The (11-20) surface of hexagonal diamond Si (space group P63/mmc) (7.6 Å film, hydrogen-capped) was studied in LDA, where its electron affinity equals 3.47 eV.
A 2D sheet of 4H-GaSe (2 layers thick) was studied in PBE+D3(BJ), where its electron affinity equals 3.98 eV. In experiments on GaSe (phase not stated), the electron affinity is 3.35 eV.
The (10-10) facet of LiI (space group P63mc, no. 186) (film 15.8 angstroms in thickness) was studied in PBE+D3(BJ), where its electron affinity equals 2.22 eV. As measured, LiI (Fm-3m) has an electron affinity of 1.4 eV.
The (11-20) facet of AlVC2 (space group R3m, no. 160) (film 9.8 angstroms in thickness) was studied in PBE, where its electron affinity equals 3.85 eV.